DFT results

| formula | space group | case | method | remark | result |
|---|---|---|---|---|---|
| CaPd6In6 | C2/m | neutral Pd vacancy (site 1 of 2), 26-atom cell, from the pure elements | r²SCAN | - | E$_f$ 1.5 eV |
| Cd4 S1 Se1 Te2 | Pmm2 | neutral tellurium vacancy defect (Vac$_\text{Te}$), 32-atom cell, from the pure elements | r2SCAN+D3(BJ) | doubtful: it includes the strain energy of another functional's geometry | E$_f$ 2.5 eV |
| Ag1 Pt3 | P$\bar{6}$m2 | gold-for-silver substitution (Au$_\text{Ag}$), 1 in 9 | r2SCAN+SOC | - | electronic density of states near the Fermi level (within about 0.4 eV) 0.976 states/eV per atom |
| F1 H4 Mn1 O5 P1 | P$\bar{1}$ | neutral hydrogen vacancy defect (Vac$_\text{H}$) (site 2 of 4), 24-atom cell | r2SCAN+rVV10 | - | average outward breathing displacement of the defect's nearest neighbours 0.036 Å; largest host-atom relaxation distance 0.906 Å |
| Au1 Y3 Zn2(11$\bar{2}$0) | P$\bar{3}$m1 | 12.5 Å film | HSE12 | - | electronic density of states near the Fermi level (within about 0.2 eV) 0.540 states/eV per atom |
| Ca2Ag5Zn5 | Pmmm | Y substituting for Ca (next to 10 Ag and 8 Zn), 1 in 4 | r2SCAN+rVV10 | - | substitutional energy -0.1 eV |
| Co1 Ni1 Si1 | Pnma | magnesium-for-cobalt substitution (Mg$_\text{Co}$), 1 in 8 | PBEsol | - | substitutional energy 0.7 eV |
| Ir1 Mn3 Rh1 Se8 | Cm | - | PBEsol+DMFT | not the ground state | max. long-lived d moment (PM state) 4.408 μB; instantaneous d-shell moment (maximum over sites) 4.460 μB |
| I3 In1 Sn1 | Cmcm | bromine-for-iodine substitution (Br$_\text{I}$) (site 2 of 2), 1 in 18 | HSE06 | - | calculated largest gap near E$_F$ 2.153 eV; calculated energy gap between occupied and unoccupied states 2.153 eV |
| Au2 Cu3 In1 Sn6 | R$\bar{3}$ | - | PBEsol | without LO-TO splitting | highest phonon wavenumber at q = 0 (without LO–TO splitting) 215 cm^-1 |
| In1 Mg1 Zr2(100) | I4/mmm | 8.7 Å film | HSE06 | - | electronic density of states near the Fermi level (within about 0.2 eV) 0.789 states/eV per atom |
| Mo3 Se12 Sn1 Zr2 | P312 | - | rev-vdW-DF2 | - | cell volume per atom 23 A^3/atom |
| Ge3 Lu5 O1 | P6$_3$/mcm | - | r²SCAN | - | electronic density of states near the Fermi level (within about 0.4 eV) 0.319 states/eV per atom |
| Ge1 Ir6 Zn5 | Cmmm | - | HSE06 | - | electronic density of states near the Fermi level (within about 0.4 eV) 0.250 states/eV per atom |
| B1 Co2 Ni1 | C2 | palladium-for-nickel substitution (Pd$_\text{Ni}$), 1 in 8 | PET-OMat-S (machine-learned potential) | - | substitutional energy 0.8 eV |
| S1 Sb1 U1 | P4/nmm | - | LDA | - | electronic density of states near the Fermi level (within about 0.4 eV) 1.843 states/eV per atom; spin polarization P close to the Fermi level 71.25 %; largest local spin magnetic moment μ$_{spin}$ 1.929 μB |
| Ge1 Sn4 Te5(100) | I4 | 4.9 Å film | PBEsol | - | electron affinity (EA) 4.1 eV |
| Hf1 Ir2 Sc1 | Immm | - | r²SCAN | - | electronic density of states near the Fermi level (within about 0.4 eV) 0.483 states/eV per atom; Hill shear modulus 81.67 GPa; modulus of elasticity (Hill average) 215.8 GPa; ν (Hill average) 0.321; longitudinal wave speed c$_L$ in a polycrystal 4.566 km s⁻¹; isotropic aggregate V$_S$ 2.344 km s⁻¹ |
| Ga3 N2 P1(100) | Imm2 | 5.1 Å film | LDA | - | ionization potential (IP) 5.6 eV |
| Al4 Mg1 Pd5(101) | P4/mmm | 8.9 Å film | r²SCAN | - | electron work function 4.1 eV |
| Mg2Pt4AlSi3 | P-4m2 | neutral Al-on-Mg antisite, 40-atom cell, from the pure elements | PBEsol | - | E$_f$ 1.0 eV |
| η-carbide-type Ti$_4$Ni$_2$O | - | - | HSE06 | - | heat of formation -1.1 eV per atom |
| Mg1 Se2 Te1 Zn2(100) | Imm2 | 8.3 Å film | PBEsol | - | surface energy σ 0.3 J/m^2 |
| In2GaAl2Sb5 | I-4m2 | - | PBEsol | doubtful: the gap is so narrow that the bands may be inverted | harmonic average of the effective mass of holes over crystal directions 0.057 m0 |